Calculated properties

CHCF2(a) → CCF2(a) + H(a) on the Ir(100) facet | rev-vdW-DF2 (remark: the saddle has no imaginary mode on a rigid slab) | C-H separation at the saddle point for the dissociating bond: 1.20 angstrom | net adsorbate charge at the transition state from Bader analysis: -0.49 e | zero-point energy contribution to the forward activation barrier: -0.11 eV